Simulation summary

HSE06 hybrid DFT run on Sc2YAl3N6 [P3m1] finished: calculated smallest direct gap = 2.436 eV
PET-OMat-S+D3(BJ) (machine-learned potential) run on Sb4Se4Br3Cl [P3m1] finished: bulk modulus = 21 GPa
GGA-PBEsol run on L12 Pt3Ni [Pm-3m, No. 221] finished: volume = 14 Å³/atom
r2SCAN meta-GGA run on Cd4Zn2SeS3Te2 [C2, No. 5] finished: highest zone-centre vibration of the computed cell = 286.3 cm⁻¹, energy of mixing from Cd2ZnS2Te and Cd2ZnSe2Te in the I-4m2 structure = 1.621 meV/atom